monoclinic Na₂ZnGeS₃Te [Cm] was studied in DFT (PBEsol), where its V/N equals 23.6 A^3/atom.
Within rSCAN, CaMo$_2$O$_4$ [I4$_1$/amd] is found to have a net magnetic moment μ of 0.00 Bohr magnetons per atom.